Crystal  Symmetry  Method  Result  experiment
Al4 Ge1 Li4 Na12 Te12  I23  HSE06  energy of formation -0.87 eV per atom  -
VO2(M1)  P21/c  r2SCAN+U, with PBEsol+U's ε∞  static permittivity 221.9  static permittivity = 30 (monoclinic, low-temperature insulating phase, approximate)